Computed values

Rb$_2$CdO$_2$ [Pbcn], hole-type charge carriers by r2SCAN + SOC (remark: The holes are so heavy that they may hop rather than move in bands, which the calculation assumes) → S (300 K, doping 1e+18 cm⁻³) 769 μV K⁻¹, S (300 K, doping 1e+19 cm⁻³) 570 μV K⁻¹, S (300 K, doping 1e+20 cm⁻³) 372 μV K⁻¹, S (300 K, doping 1e+21 cm⁻³) 179 μV K⁻¹